Relaxed structures from a DFT study of AlI3 adsorbed on Al/Sc-terminated Al3Sc(111) precovered with 4.3 N(CH3)2 per nm²

They can include metastable forms and reference structures, such as a clean host or a free molecule. Learned potentials proposed many of the starting structures, and made any amorphous part.

A slab (Al49C10H30I3N5Sc16), relaxed in rev-vdW-DF2 with the first 32 atoms held:
113
Lattice="11.5808 0 0 -5.7904 10.0292 0 0 0 27.5" pbc="T T F"
Sc 0 0 6
Al 2.895 0 6
Sc 5.79 0 6
Al 8.686 0 6
Al -1.448 2.507 6
Al 1.448 2.507 6
Al 4.343 2.507 6
Al 7.238 2.507 6
Sc -2.895 5.015 6
Al 0 5.015 6
Sc 2.895 5.015 6
Al 5.79 5.015 6
Al -4.343 7.522 6
Al -1.448 7.522 6
Al 1.448 7.522 6
Al 4.343 7.522 6
Al 1.448 0.836 8.364
Al 4.343 0.836 8.364
Al 7.238 0.836 8.364
Al 10.133 0.836 8.364
Sc 0 3.343 8.364
Al 2.895 3.343 8.364
Sc 5.79 3.343 8.364
Al 8.686 3.343 8.364
Al -1.448 5.85 8.364
Al 1.448 5.85 8.364
Al 4.343 5.85 8.364
Al 7.238 5.85 8.364
Sc -2.895 8.358 8.364
Al 0 8.358 8.364
Sc 2.895 8.358 8.364
Al 5.79 8.358 8.364
Sc 2.959 1.726 10.686
Al 5.822 1.725 10.743
Al -1.472 4.186 10.728
Al 1.492 4.191 10.739
Sc 5.863 6.736 10.702
Al -1.438 9.206 10.74
Al 1.439 9.188 10.682
Al 4.394 9.201 10.732
Al -0.006 1.675 10.809
Sc 8.695 1.661 10.773
Al 4.375 4.212 10.834
Al 7.278 4.21 10.776
Al -2.846 6.711 10.785
Sc 0.017 6.683 10.782
Al 2.896 6.688 10.812
Al -4.3 9.23 10.855
Al 1.393 2.497 12.921
Al 4.3 7.506 12.935
Al 2.997 0.072 13.007
Al -0.063 4.806 12.958
Al 5.832 5.04 12.985
Al 2.808 9.81 12.951
Sc 5.816 0.009 13.077
Al 7.168 2.537 13.11
Al -1.466 7.619 13.139
Al 10.046 2.459 13.335
Al -4.202 7.632 13.337
Al 4.444 2.534 13.439
Sc -2.897 5.021 13.449
Al 1.362 7.513 13.386
Sc 2.866 5 13.453
Sc 5.768 10.02 13.454
N 10.542 1.453 14.97
N 3.722 3.51 15.02
N 1.884 6.476 15.026
N 6.673 8.495 14.988
H 8.909 0.069 15.188
H 2.163 2.101 15.29
H 0.119 5.291 15.292
H 5.284 6.917 15.277
H -3.429 10.008 15.332
H 0.323 3.022 15.387
H 5.457 4.707 15.396
H 3.429 7.884 15.393
N 8.573 4.939 15.52
C 9.579 0.705 15.793
H 7.432 3.17 15.782
H -1.907 6.725 15.83
C -0.329 2.325 15.923
C 2.833 2.731 15.889
C 4.681 4.144 15.937
C 0.828 5.907 15.867
C 2.694 7.272 15.929
C 5.958 7.555 15.865
C -3.99 9.233 15.877
I 5.685 0.293 16.235
H 8.932 1.376 16.384
C 7.928 3.957 16.37
C -2.361 5.896 16.396
H 0.242 6.714 16.352
H 6.663 6.892 16.398
H -3.245 8.571 16.354
H 10.111 0.05 16.506
H -1.045 2.923 16.515
H 2.216 3.39 16.526
H 2.036 8.004 16.498
H 0.28 1.735 16.632
H 3.408 2.07 16.564
H 5.189 3.387 16.562
H 4.163 4.841 16.623
H 5.361 8.092 16.625
H 1.252 5.283 16.677
H 3.2 6.667 16.703
H -4.562 9.732 16.683
H 7.17 4.432 17.03
H -1.571 5.416 17.01
H 8.654 3.471 17.055
H -3.077 6.334 17.125
Al 0.901 8.96 18.168
I 2.95 9.725 19.391
I -0.637 7.475 19.465

A slab (Al49C10H30I3N5Sc16), relaxed in rev-vdW-DF2 with the first 32 atoms held:
113
Lattice="11.5808 0 0 -5.7904 10.0292 0 0 0 27.5" pbc="T T F"
Sc 0 0 6
Al 2.895 0 6
Sc 5.79 0 6
Al 8.686 0 6
Al -1.448 2.507 6
Al 1.448 2.507 6
Al 4.343 2.507 6
Al 7.238 2.507 6
Sc -2.895 5.015 6
Al 0 5.015 6
Sc 2.895 5.015 6
Al 5.79 5.015 6
Al -4.343 7.522 6
Al -1.448 7.522 6
Al 1.448 7.522 6
Al 4.343 7.522 6
Al 1.448 0.836 8.364
Al 4.343 0.836 8.364
Al 7.238 0.836 8.364
Al 10.133 0.836 8.364
Sc 0 3.343 8.364
Al 2.895 3.343 8.364
Sc 5.79 3.343 8.364
Al 8.686 3.343 8.364
Al -1.448 5.85 8.364
Al 1.448 5.85 8.364
Al 4.343 5.85 8.364
Al 7.238 5.85 8.364
Sc -2.895 8.358 8.364
Al 0 8.358 8.364
Sc 2.895 8.358 8.364
Al 5.79 8.358 8.364
Sc 8.757 1.722 10.692
Al 1.46 4.194 10.733
Al 4.342 4.17 10.695
Al 7.29 4.19 10.739
Sc 0.062 6.742 10.688
Al 2.934 6.738 10.742
Al -4.365 9.2 10.733
Al -1.41 9.207 10.741
Al 0.049 1.693 10.777
Sc 2.912 1.672 10.79
Al 5.788 1.661 10.801
Al -2.903 6.689 10.811
Sc 5.803 6.675 10.774
Al 1.484 9.225 10.835
Al 4.388 9.219 10.78
Al -1.407 4.215 10.854
Al 7.177 2.487 12.917
Al -1.513 7.512 12.924
Al 8.734 0.04 12.973
Al 5.698 4.81 12.974
Al 0.1 5.08 12.993
Al -2.96 9.816 12.967
Al 1.42 2.617 13.117
Sc 2.911 5.036 13.078
Al 4.288 7.555 13.14
Al -1.316 2.611 13.292
Al 4.254 2.504 13.447
Al 7.145 7.468 13.382
Al 1.551 7.558 13.357
Sc 0.014 0.027 13.457
Sc 8.651 5.002 13.474
Sc -0.027 10.007 13.454
N 9.489 3.424 14.929
N 4.808 1.414 15.012
N 7.65 6.452 15.026
N 0.889 8.494 15.009
H -1.004 5.236 15.224
H 2.988 0.312 15.301
H 8.252 1.742 15.264
H 6.044 5.042 15.267
H -0.73 7.159 15.261
H 6.39 2.778 15.379
H -2.547 8.013 15.418
H 2.666 9.626 15.376
N 0.006 0.159 15.53
H 1.099 1.954 15.809
C 8.879 2.44 15.833
C -1.27 4.308 15.768
H 4.737 8.373 15.816
C 3.801 0.783 15.878
C 5.705 2.127 15.935
C 6.662 5.739 15.857
C 0.049 7.659 15.852
C 1.933 8.998 15.904
C -3.207 7.33 15.965
H -0.315 3.849 16.081
I 2.892 4.641 16.196
H 0.654 6.849 16.338
C 0.615 1.155 16.391
H 9.646 1.849 16.359
H 5.97 6.432 16.369
H 2.503 8.156 16.358
C 5.174 9.202 16.394
H 4.26 0.006 16.517
H 6.301 1.422 16.541
H 3.343 1.53 16.55
H 5.13 2.761 16.637
H 8.251 2.941 16.593
H 7.176 5.144 16.638
H -3.913 7.946 16.55
H -1.827 4.599 16.675
H -2.603 6.744 16.682
H -0.432 8.229 16.669
H 1.498 9.584 16.737
H 4.373 9.652 17.02
H 1.376 0.698 17.057
H -0.127 1.627 17.071
H 5.902 8.77 17.113
Al 2.09 6.065 18.186
I -0.051 5.46 19.349
I 3.771 7.375 19.498

A slab (Al49C10H30I3N5Sc16), relaxed in rev-vdW-DF2 with the first 32 atoms held:
113
Lattice="11.5808 0 0 -5.7904 10.0292 0 0 0 27.5" pbc="T T F"
Sc 0 0 6
Al 2.895 0 6
Sc 5.79 0 6
Al 8.686 0 6
Al -1.448 2.507 6
Al 1.448 2.507 6
Al 4.343 2.507 6
Al 7.238 2.507 6
Sc -2.895 5.015 6
Al 0 5.015 6
Sc 2.895 5.015 6
Al 5.79 5.015 6
Al -4.343 7.522 6
Al -1.448 7.522 6
Al 1.448 7.522 6
Al 4.343 7.522 6
Al 1.448 0.836 8.364
Al 4.343 0.836 8.364
Al 7.238 0.836 8.364
Al 10.133 0.836 8.364
Sc 0 3.343 8.364
Al 2.895 3.343 8.364
Sc 5.79 3.343 8.364
Al 8.686 3.343 8.364
Al -1.448 5.85 8.364
Al 1.448 5.85 8.364
Al 4.343 5.85 8.364
Al 7.238 5.85 8.364
Sc -2.895 8.358 8.364
Al 0 8.358 8.364
Sc 2.895 8.358 8.364
Al 5.79 8.358 8.364
Sc 2.868 1.627 10.716
Al 1.432 4.143 10.65
Al -1.468 4.16 10.707
Al 4.338 4.162 10.66
Sc -0.043 6.653 10.682
Al 2.881 6.718 10.701
Al -4.383 9.181 10.706
Al 4.334 9.2 10.719
Al 5.774 1.641 10.751
Al -0.011 1.677 10.768
Al 7.229 4.174 10.843
Al -2.905 6.711 10.758
Sc 5.756 6.665 10.798
Al 1.413 9.221 10.832
Al -1.466 9.201 10.855
Sc 8.697 1.663 10.958
Al 4.306 2.595 12.885
Al 0.08 4.881 12.904
Sc 2.857 4.988 12.938
Al 1.434 7.478 12.907
Al -4.306 7.622 12.981
Al 1.433 2.483 13.075
Al 7.14 2.631 13.137
Sc -2.745 5.14 13.164
Al -1.387 7.547 13.243
Al 4.261 7.551 13.202
Sc 5.776 10.027 13.154
Al 5.659 4.979 13.339
Al -2.903 9.957 13.333
Al 2.916 9.884 13.354
Sc 5.811 0.064 13.457
Al -1.323 2.572 13.51
N 6.625 3.822 14.705
N 4.481 6.088 14.683
N 3.962 0.519 14.913
H 7.719 5.607 14.939
H 2.333 5.915 14.879
N -1.791 6.671 14.95
N 1.794 9.863 14.974
H 8.72 4.073 15.125
H 2.782 2.291 15.165
H 3.249 4.386 15.223
H 0.014 5.524 15.154
H 5.341 2.291 15.345
C 7.723 4.561 15.308
C 3.279 5.491 15.31
H 1.48 7.769 15.302
H 8.05 1.875 15.375
H 6.213 7.097 15.399
H -0.635 8.846 15.444
H -3.331 8.066 15.496
C 3.223 1.475 15.754
C 5.791 3.2 15.754
C -0.762 6.014 15.763
C 5.333 6.575 15.797
C 1.876 8.656 15.817
C 7.939 0.914 15.896
C -2.7 7.28 15.941
C -1.072 9.76 15.89
H 4.987 3.863 16.1
H 2.92 8.452 16.121
Al -0.711 2.548 16.188
H 5.511 0.342 16.349
H 2.411 0.961 16.286
I 5.761 9.948 16.25
H 8.889 0.687 16.401
H 7.659 4.622 16.401
H -1.209 5.244 16.419
H 3.201 5.714 16.381
H 5.662 5.749 16.446
H -3.353 6.547 16.434
H -0.25 6.727 16.441
H 4.772 7.289 16.418
H 3.865 1.925 16.527
H 6.404 2.932 16.626
H 7.196 1.033 16.702
H 1.288 8.791 16.744
H -1.72 9.44 16.717
H -2.124 7.714 16.768
I 1.294 3.649 17.473
I 9.214 2.958 18.247

A slab (Al49C10H30I3N5Sc16), relaxed in rev-vdW-DF2 with the first 32 atoms held:
113
Lattice="11.5808 0 0 -5.7904 10.0292 0 0 0 27.5" pbc="T T F"
Sc 0 0 6
Al 2.895 0 6
Sc 5.79 0 6
Al 8.686 0 6
Al -1.448 2.507 6
Al 1.448 2.507 6
Al 4.343 2.507 6
Al 7.238 2.507 6
Sc -2.895 5.015 6
Al 0 5.015 6
Sc 2.895 5.015 6
Al 5.79 5.015 6
Al -4.343 7.522 6
Al -1.448 7.522 6
Al 1.448 7.522 6
Al 4.343 7.522 6
Al 1.448 0.836 8.364
Al 4.343 0.836 8.364
Al 7.238 0.836 8.364
Al 10.133 0.836 8.364
Sc 0 3.343 8.364
Al 2.895 3.343 8.364
Sc 5.79 3.343 8.364
Al 8.686 3.343 8.364
Al -1.448 5.85 8.364
Al 1.448 5.85 8.364
Al 4.343 5.85 8.364
Al 7.238 5.85 8.364
Sc -2.895 8.358 8.364
Al 0 8.358 8.364
Sc 2.895 8.358 8.364
Al 5.79 8.358 8.364
Al 0.036 1.724 10.745
Sc 8.748 1.727 10.684
Al 4.315 4.183 10.73
Al 7.279 4.192 10.737
Sc 0.074 6.738 10.694
Al -4.346 9.187 10.691
Al -1.399 9.206 10.736
Al 4.357 9.21 10.739
Sc 2.905 1.661 10.777
Al 5.78 1.671 10.806
Al -1.414 4.212 10.841
Al 1.492 4.207 10.779
Al -2.897 6.685 10.814
Al 2.944 6.71 10.782
Sc 5.805 6.683 10.783
Al 1.487 9.23 10.85
Al 7.172 2.495 12.915
Al -1.49 7.519 12.922
Al 8.772 0.071 12.994
Al 5.721 4.8 12.958
Al 0.05 5.049 12.977
Al -3 9.831 12.979
Sc 0.003 0.011 13.083
Al 1.386 2.519 13.145
Al 4.317 7.621 13.132
Al 1.585 7.632 13.322
Al -1.351 2.55 13.374
Al 4.248 2.452 13.377
Al 7.157 7.521 13.391
Sc 2.897 5.025 13.458
Sc 8.656 5.007 13.457
Sc -0.029 10.026 13.461
N 4.788 1.45 15.014
N 9.534 3.5 14.977
N 7.705 6.469 14.986
N 0.865 8.466 14.978
H 7.937 2.132 15.239
H 7.97 0.092 15.29
H 5.902 5.337 15.259
H -0.453 6.834 15.282
H -2.542 10.004 15.266
H 6.117 3.06 15.404
H -0.289 4.661 15.366
H -2.301 7.843 15.362
N 2.824 5.026 15.537
C 8.663 2.695 15.841
H 1.698 3.251 15.813
C 6.652 5.901 15.839
H 3.947 6.798 15.822
C 1.714 9.286 15.841
C 3.84 0.696 15.852
C -1.063 4.089 15.901
C -3.047 7.261 15.914
C 0.195 7.502 15.865
C 5.481 2.355 15.951
I 0.087 0.209 16.191
H 2.56 8.707 16.294
H 3.123 1.359 16.367
H 9.249 1.974 16.437
C 2.179 4.05 16.396
C 3.484 5.983 16.401
H 6.123 6.698 16.389
H 0.931 6.875 16.397
H 4.753 2.946 16.535
H -0.555 3.302 16.487
H -3.67 7.963 16.499
H 4.385 0.126 16.63
H 8.105 3.329 16.554
H -1.561 4.766 16.619
H 7.082 5.217 16.596
H -2.521 6.608 16.634
H -0.422 8.021 16.62
H 6.106 1.791 16.667
H 1.13 9.706 16.679
H 1.409 4.523 17.042
H 4.271 5.503 17.018
H 2.905 3.579 17.093
H 2.777 6.437 17.132
Al 4.433 9.224 18.117
I 8.637 0.734 19.334
I 5.558 7.45 19.505

A slab (Al49C10H30I3N5Sc16), relaxed in rev-vdW-DF2 with the first 32 atoms held:
113
Lattice="11.5808 0 0 -5.7904 10.0292 0 0 0 27.5" pbc="T T F"
Sc 0 0 6
Al 2.895 0 6
Sc 5.79 0 6
Al 8.686 0 6
Al -1.448 2.507 6
Al 1.448 2.507 6
Al 4.343 2.507 6
Al 7.238 2.507 6
Sc -2.895 5.015 6
Al 0 5.015 6
Sc 2.895 5.015 6
Al 5.79 5.015 6
Al -4.343 7.522 6
Al -1.448 7.522 6
Al 1.448 7.522 6
Al 4.343 7.522 6
Al 1.448 0.836 8.364
Al 4.343 0.836 8.364
Al 7.238 0.836 8.364
Al 10.133 0.836 8.364
Sc 0 3.343 8.364
Al 2.895 3.343 8.364
Sc 5.79 3.343 8.364
Al 8.686 3.343 8.364
Al -1.448 5.85 8.364
Al 1.448 5.85 8.364
Al 4.343 5.85 8.364
Al 7.238 5.85 8.364
Sc -2.895 8.358 8.364
Al 0 8.358 8.364
Sc 2.895 8.358 8.364
Al 5.79 8.358 8.364
Al 5.805 1.623 10.729
Al 0.006 1.666 10.719
Al -1.421 4.161 10.72
Al 1.419 4.177 10.676
Al 7.262 4.17 10.684
Sc -0.044 6.693 10.722
Al 2.895 6.685 10.653
Al -4.336 9.195 10.712
Al 4.372 9.183 10.71
Sc 2.901 1.677 10.813
Al 4.4 4.136 10.764
Al -2.916 6.723 10.805
Sc 5.802 6.659 10.794
Al 1.502 9.184 10.773
Sc 8.713 1.661 10.885
Al -1.436 9.216 10.873
Al 7.064 2.648 12.949
Al 1.537 7.444 12.9
Al 1.312 2.588 12.998
Al -0.019 4.963 13.05
Sc 2.87 5.008 12.959
Sc 8.701 4.965 13.028
Al 4.28 7.566 12.982
Sc 0.012 0.013 13.122
Al -4.276 7.567 13.215
Sc 0.217 9.983 13.244
Al 3.007 9.921 13.315
Al -2.888 9.965 13.264
Al 4.186 2.493 13.416
Al 5.735 5.083 13.409
Al -1.395 2.563 13.531
Al -1.397 7.491 13.465
N 6.854 6.131 14.722
N 3.67 1.082 14.775
N 4.507 4.091 14.76
N 1.902 9.831 14.913
H 7.957 4.303 15.031
H 2.375 4.44 15.046
H 5.756 1.172 15.08
H -2.635 5.838 15.163
H 3.436 5.911 15.246
H 1.787 7.71 15.226
H -0.728 9.517 15.224
H 7.935 1.88 15.317
C 4.889 0.573 15.41
H 1.835 1.958 15.373
C 3.373 4.814 15.4
C 7.954 5.372 15.358
H 0.346 6.011 15.447
N -1.243 7.417 15.371
H 5.236 7.361 15.35
H 6.288 3.134 15.453
C 7.846 0.919 15.847
C 2.745 1.541 15.825
C 6.114 6.859 15.782
C 1.926 8.646 15.786
H -2.893 8.676 15.806
C 5.396 3.621 15.863
C -0.435 6.453 16.088
I 11.257 0.094 16.2
H 6.744 7.627 16.248
Al -1.05 2.773 16.279
C -2.16 8.03 16.316
H 2.884 8.577 16.338
H 7.859 5.3 16.447
H 2.442 0.715 16.484
H 4.87 0.675 16.503
H 8.743 0.778 16.463
H 3.192 2.322 16.451
H 4.879 2.91 16.52
H 5.723 4.451 16.497
H 3.317 4.635 16.481
H -1.049 5.616 16.485
H 1.114 8.711 16.532
H 7.018 0.99 16.571
H 5.768 6.185 16.582
H -2.719 7.268 16.893
H 0.063 6.894 16.973
H -1.626 8.635 17.077
I 0.883 3.652 17.833
I 8.689 3.187 18.163

A slab (Al49C10H30I3N5Sc16), relaxed in rev-vdW-DF2 with the first 32 atoms held:
113
Lattice="11.5808 0 0 -5.7904 10.0292 0 0 0 27.5" pbc="T T F"
Sc 0 0 6
Al 2.895 0 6
Sc 5.79 0 6
Al 8.686 0 6
Al -1.448 2.507 6
Al 1.448 2.507 6
Al 4.343 2.507 6
Al 7.238 2.507 6
Sc -2.895 5.015 6
Al 0 5.015 6
Sc 2.895 5.015 6
Al 5.79 5.015 6
Al -4.343 7.522 6
Al -1.448 7.522 6
Al 1.448 7.522 6
Al 4.343 7.522 6
Al 1.448 0.836 8.364
Al 4.343 0.836 8.364
Al 7.238 0.836 8.364
Al 10.133 0.836 8.364
Sc 0 3.343 8.364
Al 2.895 3.343 8.364
Sc 5.79 3.343 8.364
Al 8.686 3.343 8.364
Al -1.448 5.85 8.364
Al 1.448 5.85 8.364
Al 4.343 5.85 8.364
Al 7.238 5.85 8.364
Sc -2.895 8.358 8.364
Al 0 8.358 8.364
Sc 2.895 8.358 8.364
Al 5.79 8.358 8.364
Al 0.039 1.718 10.75
Sc 8.748 1.724 10.693
Al 4.331 4.171 10.717
Al 7.277 4.192 10.74
Sc 0.065 6.733 10.675
Al -4.347 9.19 10.699
Al 4.367 9.213 10.735
Sc 2.906 1.665 10.778
Al 5.782 1.666 10.804
Al 1.479 4.202 10.769
Al -2.905 6.678 10.815
Al 2.933 6.716 10.757
Sc 5.801 6.681 10.79
Al -1.396 9.206 10.751
Al -1.407 4.207 10.866
Al 1.483 9.222 10.858
Al 7.167 2.503 12.911
Al -1.5 7.503 12.92
Al 8.79 0.045 12.98
Al 5.702 4.784 12.979
Al 0.079 5.09 13.013
Al -2.979 9.834 12.97
Sc 0.014 0.009 13.134
Al 4.299 7.611 13.104
Al 1.399 2.57 13.154
Sc 2.911 5.042 13.25
Al 1.558 7.588 13.316
Al -1.348 2.547 13.361
Al 4.221 2.467 13.443
Al 7.175 7.512 13.393
Sc 8.661 4.994 13.478
Sc -0.024 10.022 13.505
N 0.788 8.45 14.942
N -2.013 3.487 14.984
N 7.671 6.447 14.989
H 7.434 0.374 15.116
N 4.777 1.434 15.057
H 7.901 2.215 15.226
H 5.829 5.382 15.258
H -2.532 9.962 15.288
H -0.232 4.598 15.37
H -0.33 6.716 15.41
H -2.258 7.729 15.362
H 6.077 3.066 15.466
N 2.971 5.234 15.627
H 3.928 7.054 15.746
C 1.584 9.439 15.675
C 8.686 2.678 15.836
C 6.609 5.894 15.848
H 2.633 9.137 15.843
C 3.836 0.658 15.884
H 2.244 3.261 15.896
C -0.978 3.99 15.904
C -3.017 7.167 15.919
C 0.242 7.501 15.922
C 5.468 2.33 16.004
I 0.139 0.079 16.151
C 3.517 6.193 16.283
H 3.103 1.302 16.403
H 9.245 1.881 16.358
H -0.449 3.154 16.399
H 6.132 6.693 16.444
C 2.376 4.185 16.473
H 1.05 7.02 16.503
H -3.586 7.876 16.546
H 4.74 2.882 16.623
H 8.2 3.299 16.611
H 7.026 5.165 16.567
H -2.504 6.463 16.6
H -0.425 8.009 16.641
H 4.382 0.091 16.662
H 6.119 1.766 16.696
H -1.434 4.61 16.698
H 1.126 9.66 16.654
H 1.384 4.518 16.811
H 2.99 3.99 17.366
H 3.587 6.194 17.381
H 3.323 8.632 17.983
Al 4.65 9.373 18.447
I 10.074 1.568 19.602
I 6.311 7.809 19.561

A slab (Al49C10H30I3N5Sc16), relaxed in rev-vdW-DF2 with the first 32 atoms held:
113
Lattice="11.5808 0 0 -5.7904 10.0292 0 0 0 32.5" pbc="T T F"
Sc 0 0 6
Al 2.895 0 6
Sc 5.79 0 6
Al 8.686 0 6
Al -1.448 2.507 6
Al 1.448 2.507 6
Al 4.343 2.507 6
Al 7.238 2.507 6
Sc -2.895 5.015 6
Al 0 5.015 6
Sc 2.895 5.015 6
Al 5.79 5.015 6
Al -4.343 7.522 6
Al -1.448 7.522 6
Al 1.448 7.522 6
Al 4.343 7.522 6
Al 1.448 0.836 8.364
Al 4.343 0.836 8.364
Al 7.238 0.836 8.364
Al 10.133 0.836 8.364
Sc 0 3.343 8.364
Al 2.895 3.343 8.364
Sc 5.79 3.343 8.364
Al 8.686 3.343 8.364
Al -1.448 5.85 8.364
Al 1.448 5.85 8.364
Al 4.343 5.85 8.364
Al 7.238 5.85 8.364
Sc -2.895 8.358 8.364
Al 0 8.358 8.364
Sc 2.895 8.358 8.364
Al 5.79 8.358 8.364
Al 0.033 1.735 10.732
Sc 8.74 1.722 10.692
Al 4.319 4.189 10.742
Sc 0.07 6.734 10.704
Al -4.336 9.183 10.679
Al -1.397 9.204 10.735
Al 4.343 9.202 10.731
Sc 2.906 1.663 10.775
Al 5.783 1.678 10.811
Al -1.415 4.21 10.841
Al 1.491 4.209 10.788
Al 7.279 4.193 10.753
Al -2.894 6.681 10.811
Al 2.943 6.706 10.789
Sc 5.808 6.689 10.786
Al 1.488 9.228 10.856
Al 7.173 2.498 12.935
Al -1.501 7.51 12.931
Sc 0.022 0.016 12.998
Al 8.793 0.079 13.014
Al 5.72 4.82 12.976
Al 0.045 5.044 12.99
Al -2.995 9.822 12.975
Al 1.391 2.521 13.148
Al 4.328 7.637 13.158
Al 1.585 7.636 13.332
Al -1.328 2.538 13.426
Al 4.256 2.459 13.371
Al 7.133 7.527 13.444
Sc 2.898 5.032 13.483
Sc 8.653 5.001 13.491
Sc -0.026 10.024 13.454
N 4.754 1.451 15.017
N 9.516 3.469 15.034
N 7.714 6.479 15.041
N 0.87 8.484 14.985
H 3.095 0.108 15.257
H 8.01 2.004 15.311
H 5.975 5.255 15.326
H -0.527 6.912 15.274
H 2.337 10 15.326
H 6.185 2.971 15.408
H -0.38 4.739 15.401
H -2.364 7.936 15.401
N 2.827 5.029 15.562
H 1.675 3.273 15.836
C 3.77 0.742 15.853
C 8.74 2.573 15.898
C -1.1 4.107 15.942
C 6.707 5.846 15.902
H 3.974 6.786 15.86
C 0.164 7.535 15.858
C 1.774 9.232 15.876
C 5.487 2.325 15.952
C -3.098 7.339 15.954
H 3.131 1.441 16.422
H 9.403 1.849 16.416
C 2.17 4.061 16.42
C 3.49 5.981 16.432
H 0.874 6.857 16.366
H 2.518 8.578 16.364
H 4.791 2.978 16.51
H -0.521 3.346 16.499
H 6.142 6.609 16.469
H -3.77 8.04 16.491
H 4.285 0.089 16.584
H 7.185 5.173 16.64
H -0.416 8.066 16.635
H 6.056 1.732 16.692
H 8.193 3.138 16.676
H -1.625 4.736 16.688
H -2.563 6.741 16.715
H 1.193 9.737 16.67
H 2.891 3.577 17.113
H 1.411 4.546 17.072
H 4.261 5.486 17.06
H 2.777 6.446 17.148
I 6.046 6.819 19.873
Al 5.07 6.317 22.093
I 3.26 4.643 22.247
I 5.89 7.475 24.112

A slab (Al48C10H30N5Sc16), relaxed in rev-vdW-DF2 with the first 32 atoms held:
109
Lattice="11.5808 0 0 -5.7904 10.0292 0 0 0 27.5" pbc="T T F"
Sc 0 0 6
Al 2.895 0 6
Sc 5.79 0 6
Al 8.686 0 6
Al -1.448 2.507 6
Al 1.448 2.507 6
Al 4.343 2.507 6
Al 7.238 2.507 6
Sc -2.895 5.015 6
Al 0 5.015 6
Sc 2.895 5.015 6
Al 5.79 5.015 6
Al -4.343 7.522 6
Al -1.448 7.522 6
Al 1.448 7.522 6
Al 4.343 7.522 6
Al 1.448 0.836 8.364
Al 4.343 0.836 8.364
Al 7.238 0.836 8.364
Al 10.133 0.836 8.364
Sc 0 3.343 8.364
Al 2.895 3.343 8.364
Sc 5.79 3.343 8.364
Al 8.686 3.343 8.364
Al -1.448 5.85 8.364
Al 1.448 5.85 8.364
Al 4.343 5.85 8.364
Al 7.238 5.85 8.364
Sc -2.895 8.358 8.364
Al 0 8.358 8.364
Sc 2.895 8.358 8.364
Al 5.79 8.358 8.364
Sc 8.759 1.723 10.7
Al 1.448 4.188 10.729
Al 4.348 4.168 10.677
Al 7.289 4.189 10.733
Sc 0.063 6.742 10.686
Al 2.931 6.751 10.73
Al -4.367 9.203 10.738
Al 0.048 1.694 10.787
Sc 2.911 1.673 10.786
Al 5.791 1.667 10.81
Al -2.903 6.69 10.812
Sc 5.801 6.676 10.774
Al -1.405 9.208 10.75
Al 1.481 9.228 10.841
Al 4.387 9.224 10.784
Al -1.409 4.217 10.856
Al 7.185 2.494 12.926
Al -1.51 7.508 12.928
Al 8.733 0.03 12.985
Al 5.688 4.806 12.971
Sc 2.915 5.032 12.994
Al 0.104 5.093 13.006
Al -2.961 9.828 12.97
Al 4.286 7.537 13.145
Al 1.43 2.625 13.154
Al -1.312 2.62 13.327
Al 4.234 2.512 13.437
Al 7.151 7.475 13.362
Al 1.566 7.551 13.412
Sc 0.006 0.02 13.476
Sc 8.65 5.007 13.46
Sc -0.033 10.015 13.491
N 4.816 1.462 15.031
N 9.551 3.47 14.979
N 7.647 6.469 15.012
N 0.836 8.484 15.023
H 3.062 0.259 15.321
H 8.168 1.887 15.266
H -0.577 5.001 15.314
H 6.002 5.108 15.256
H -0.683 7.033 15.292
H 6.327 2.909 15.383
H -2.507 7.993 15.398
H 2.532 9.737 15.392
N 11.533 0.054 15.556
C 6.66 5.764 15.848
H 4.597 8.321 15.819
C 3.811 0.828 15.896
H 1.083 1.819 15.858
C 5.596 2.315 15.941
C 8.848 2.52 15.852
C -1.137 4.232 15.867
C -3.203 7.347 15.944
C 0.054 7.589 15.884
C 1.81 9.107 15.932
C 0.598 1.014 16.429
H 9.56 1.853 16.371
H -0.389 3.588 16.364
H 6.004 6.466 16.395
H 0.711 6.855 16.395
C 5.08 9.115 16.408
H 3.269 1.588 16.487
H 4.932 3.015 16.488
H -3.901 8.001 16.498
H 2.386 8.337 16.48
H 4.292 0.133 16.611
H 8.256 3.051 16.621
H 7.174 5.132 16.598
H 6.135 1.71 16.694
H -1.726 4.739 16.655
H -2.633 6.758 16.686
H -0.486 8.155 16.666
H 1.294 9.735 16.684
H 4.306 9.596 17.045
H 1.365 0.527 17.069
H -0.127 1.478 17.133
H 5.794 8.636 17.112
